Calculated properties

Crystal, Case, Theory, Remark, Shortest bond from adsorbate Cl to surface Zn [Å], Shortest bond from adsorbate Si to surface O [Å], Largest change in Si-Cl bond length on adsorption [Å], Largest change in Si-H bond length on adsorption [Å]
SiH2Cl2 adsorbed on bare wurtzite-phase ZnO(10-10), "coverage 0.75 per nm², intact", r2SCAN+rVV10, "partly dissociated, with a bond stretched by over 18%; a bond of the surface opens", 2.19, 1.62, 0.520, -0.009